First-principles data

Calculations on the point defect v(S)^0 (site 5 of 7) in W4SeS7 (space group Cm) (24-atom cell, from the pure elements) with r2SCAN+D3(BJ) yield a formation energy E_f of 3.50 eV.
With PBE+D2, we obtain for the point defect O(i)^0 in Mg6SbAs3 (space group Cm) (30-atom cell, from the pure elements) (remark: doubtful: it includes the strain energy of another functional's geometry) a formation energy E_f of -3.11 eV.
Calculations on a neutral Li interstitial in LiSiNO (space group Pca21) (32-atom cell, from the pure elements) with MACE-MPA-0 (machine-learned potential) yield a formation energy E_f of 0.27 eV.
With MACE-MPA-0 (machine-learned potential), we obtain for the point defect v(Zr)^0 (site 2 of 2) in CrZr4N5 (space group Immm) (30-atom cell, from the pure elements) a formation energy E_f of 3.24 eV.
Calculations on the point defect Se(Te)^0 in a sheet of Al2TeSe (36-atom cell, from the pure elements) with r2SCAN yield a formation energy E_f of -0.91 eV.
Calculations on a neutral S vacancy (site 5 of 5) in Mo4S5Se3 (space group P3m1) (36-atom cell, from the pure elements) with PET-OMat-S (machine-learned potential) (remark: doubtful: it includes the strain energy of another functional's geometry) yield a formation energy E_f of 2.95 eV.
With SevenNet-0 (machine-learned potential), we obtain for the point defect v(S)^0 in Pb6SSe3Te2 (space group P3m1) (48-atom cell, from the pure elements) a formation energy E_f of 1.35 eV.
Calculations on the point defect v(S)^0 in In4TeSe2S (space group R3m) (32-atom cell, from the pure elements) with PBE+D3(BJ) yield a formation energy E_f of 2.69 eV.
With PET-OMat-S (machine-learned potential), we obtain for the point defect v(S)^0 (site 1 of 3) in SnAu2S3 (space group Cc) (36-atom cell, from the pure elements) a formation energy E_f of 1.04 eV.
Calculations on a neutral H interstitial in Si2CGe (space group P3m1) (32-atom cell, from the pure elements) with PET-MAD-S 1.6 (machine-learned potential) yield a formation energy E_f of 1.09 eV.
Calculations on the point defect Si(i)^0 in beta-silicon nitride (28-atom cell, Si-rich) with MACE-MPA-0 (machine-learned potential) yield a formation energy E_f of 4.51 eV.
With r2SCAN, we obtain for the point defect v(Rb)^0 in MgRbBO3 (space group P63/mmc) (36-atom cell, from the pure elements) a formation energy E_f of 3.45 eV.
With optB86b-vdW, we obtain for the point defect H(i)^0 in MoWN2 (space group P63/mmc) (32-atom cell, from the pure elements) (remark: doubtful: it includes the strain energy of another functional's geometry) a formation energy E_f of 1.78 eV.
With PBEsol, we obtain for the point defect v(Se)^0 in Cd3SeTe2 (space group I-4m2) (30-atom cell, from the pure elements) a formation energy E_f of 2.80 eV.
Calculations on the point defect v(In)^0 (next to 1 As, 2 P and 1 Sb) in In6P4SbAs (space group C222) (24-atom cell, from the pure elements) with r2SCAN yield a formation energy E_f of 3.10 eV.
Calculations on the point defect Nb(C)^0 (site 4 of 4) in NbTa2VC4 (space group Pmm2) (32-atom cell, from the pure elements) with MACE-MPA-0 (machine-learned potential) yield a formation energy E_f of 4.60 eV.